Formula  Space group  System  Theory  Remark  Result
the reaction SiH3Cl* → SiH3* + Cl* on Co/Si-terminated CoSi(100) precovered with 1.9 (EtCp) per nm²  -  1.56 nm² cell  optB88-vdW//rev-vdW-DF2  the same calculation in rev-vdW-DF2 missed its lab check on clean surfaces' barriers; the clean surface's value is doubtful; the clean surface's cell may differ in width  energy of the transition state less that on the clean surface, both relative to the gas -0.14 eV
α-Al2O3  -  interstitial tantalum atom, charge -1, spin 1, about C1 symmetry, nucleus: O with 3 Al at 1.86 to 1.94 Å and 1 Ta at 2.14 Å, 2.14 Å from the atom with the most spin  HSE06  this charge is never the stable one; the ground state is unsure  isotropic ¹⁷O hyperfine coupling a -2.10 MHz; axial ¹⁷O hyperfine coupling b (A∥ = a + 2b) 3.08 MHz; quadrupole coupling eQVzz/h of ¹⁷O -1.34 MHz; field-gradient asymmetry η 0.55; net spin on the atom (in its Voronoi cell) 0.093 electrons; net s spin on the atom (in its PAW sphere) 0.001 electrons
amorphous SiO2 with 1.4 free OH groups per nm²  -  one impact of a neutral 50 eV Ar atom, incident at 55° from the normal, on a line that passes 1.36 Å from O 3.6 Å below the top and 1.60 Å from O 4.2 Å below the top, slab at 0 K, at the moment of the greatest force on the projectile  r²SCAN molecular dynamics  one trajectory, not a mean; a learned potential made the glass  force on the projectile 37.9 eV/Å; distance from the projectile to the nearest O atom 1.46 Å; depth of the projectile (below the host's highest atom, negative above it) 2.76 Å
monoclinic HfO2  -  lanthanum–copper defect pair (La_Hf–Cu_i), charge -1, spin 1/2, about C1 symmetry, nucleus: La with 7 O at 2.24 to 2.46 Å, part of the defect, 3.05 Å from the atom with the most spin  HSE06  hardly checked against measurements for such a metal; this charge is never the stable one; the isotropic part lacks core polarization  isotropic ¹³⁹La hyperfine coupling a -5.26 MHz; axial ¹³⁹La hyperfine coupling b (A∥ = a + 2b) 0.27 MHz
Ta2AlC  P6_3/mmc  interstitial chlorine atom, most stable site, Cl next to 2 Ta and 3 Al, Cl taken from HCl with release of H2  RPBE on rescaled r²SCAN geometries  not checked against measurements  solution energy (without zero-point energy) 3.44 eV; solution energy (with zero-point energy from r2SCAN) 3.45 eV
I atom adsorbed on Ru(0001) at a CO precoverage of 9.8 nm⁻²  -  1.02 nm² cell  r²SCAN+rVV10//rev-vdW-DF2  the same calculation in rev-vdW-DF2 missed its lab check on clean surfaces  adsorption energy (negative if bound) -3.13 eV; change in adsorption energy from the clean surface (positive if weaker) 0.77 eV
w-AlN  -  yttrium–nitrogen defect pair (Y_Al–N_i), charge +2, spin 1/2, about C1 symmetry, nucleus: N with 1 N at 1.19 Å, 2 Al at 1.96 to 2.00 Å and 1 Y at 2.42 Å, part of the defect, 1.19 Å from the atom with the most spin  PBEsol on HSE06 geometries  -  isotropic ¹⁴N hyperfine coupling a -0.62 MHz; axial ¹⁴N hyperfine coupling b (A∥ = a + 2b) 15.2 MHz; quadrupole coupling eQVzz/h of ¹⁴N 2.69 MHz; net spin on the atom (in its Voronoi cell) 0.272 electrons
otherwise H-passivated Si(001)-2×1 surface  -  reaction AsCl3(g) → AsCl2* + Cl* (dissociative adsorption) at neighbouring atoms of two dimers in one row (bare Si and bare Si), 2.36 nm² cell  RPBE//r²SCAN+rVV10  not checked against measurements  adsorption energy before reaction (negative if bound) -0.18 eV; reaction energy (from the separated reactants to the product) -2.37 eV
bare (111)-oriented Rh  -  band of the in-plane vibration of H bonded to three Rh (the higher in wavenumber of 2 such; one mode per cell) at the reacting site before the step Me* + H* → CH4 (earlier: CH4 dissociates at a bond to H), 1.0 nm² cell  r²SCAN+rVV10  such values missed their lab check in r2SCAN+rVV10  harmonic wavenumber 829 cm-1; harmonic wavenumber with D in place of H 589 cm-1
bare (111)-oriented Ir  -  band of the antisymmetric N-C stretch of CH3 bonded to N (mixed with the rock of CH3 bonded to N; the higher in wavenumber of 2 such; one mode per cell) at the reacting site after the step SiMe3* → SiMe2* + Me* (earlier: SiMe3(NMe2) dissociates at its bond to NMe2), 1.0 nm² cell  r²SCAN+rVV10  such values missed their lab check in r2SCAN+rVV10; the product may have lower forms  harmonic wavenumber 1136 cm-1
Sr/Zr co-doped CaTiO3 perovskite (1 Sr replacing Ca and 1 Zr replacing Ti per 8 f.u.)  -  one quasi-random cell, stress-free, space group P1, pseudocubic axes a ≤ b ≤ c, single domain at 0 K and fixed strain  PBEsol  the same calculation in r2SCAN+rVV10 missed its lab check; the perovskite cell's tilts and polarity may come from its cation order; the cell is polar, so this may be a frozen ferroelectric's response; r2SCAN+rVV10 overestimates undoped CaTiO3's permittivity  lowest principal static permittivity 101; middle principal static permittivity 137; highest principal static permittivity 168
4H-SiC  P63mc  Cl on C's site next to P on Si's site, 4H polytype, charge 0, Cs symmetry, local vibrational mode: the 3rd highest of 3, mostly of atoms other than the defect's P, in a phonon gap  HSE06 at r²SCAN's lattice  its lab check passed, but had no case like this  harmonic wavenumber 675 cm-1